Computed values

rev-vdW-DF2 predicts that Al(CH3)2Cl adsorbed on Al-terminated RuAl(100) precovered with 2.5 Me-amd per nm² (1.61 nm² cell, Me-amd: N,N'-dimethylacetamidinate) (remark: this method missed its lab check on clean surfaces) has an adsorption energy, with more negative values meaning stronger binding of -1.41 eV.
r2SCAN on HSE06 geometries predicts that a Ti–N defect pair (TiMg–NO) in B1 magnesium monoxide (charge -1, spin 1, about C2 symmetry, nucleus: O with 5 Mg at 2.05 to 2.11 Å and 1 Ti at 2.20 Å, 2.2 Å from the atom with the most spin) (remark: in a test radical the isotropic part was over 25% off the all-electron value) has a ¹⁷O A_iso of -1.78 MHz and a ¹⁷O anisotropic hfi parameter (A∥ − a)/2 of -1.62 MHz.